Simulation summary

1. rhombohedral K1 S2 Tb1 in R3̄m, potassium on the terbium site: r2SCAN+rVV10 with HSE06 band edges (remark: further charges may be stable) N_unpaired (excluding 4f, q = -1) 1, N_unpaired (excluding 4f, q = -2) 0.00